Simulation summary

the RPA on a reaction (on r²SCAN's orbitals) predicts that Mg<sub>2</sub>RhH<sub>4</sub> (space group Immm, no. 71) has an energy required to liberate one H<sub>2</sub> molecule at the RPA level of 0.23 eV per molecule.

the RPA on a reaction (on r²SCAN's orbitals) gives K<sub>3</sub>AlH<sub>6</sub> (space group P2<sub>1</sub>/c, no. 14) an energy required to liberate one H<sub>2</sub> molecule at the RPA level of 0.84 eV per molecule.

the RPA on a reaction (on r²SCAN's orbitals) predicts that Nb<sub>3</sub>H<sub>2</sub> (space group C2/m, no. 12) has an energy required to liberate one H<sub>2</sub> molecule at the RPA level of 0.93 eV per molecule.

the RPA on a reaction (on r²SCAN's orbitals, with some energies from r²SCAN) predicts that beta-KSiH3 (space group Pnma) (reaction: release_H2) (remark: from its rivals) has an energy required to liberate one H<sub>2</sub> molecule at the RPA level of 0.47 eV per molecule.

the RPA on a reaction (on r²SCAN's orbitals) predicts that Sr<sub>2</sub>PtH<sub>6</sub> (space group Cmce, no. 64) has an energy required to liberate one H<sub>2</sub> molecule at the RPA level of 0.80 eV per molecule.

the RPA on a reaction (on r²SCAN's orbitals) predicts that K<sub>6</sub>MgH<sub>8</sub> (space group Fm-3m, no. 225) has an energy required to liberate one H<sub>2</sub> molecule at the RPA level of 0.89 eV per molecule.

the RPA on a reaction (on r²SCAN's orbitals) gives NaGaH<sub>3</sub> (space group P2<sub>1</sub>/c, no. 14) an energy required to liberate one H<sub>2</sub> molecule at the RPA level of 0.09 eV per molecule.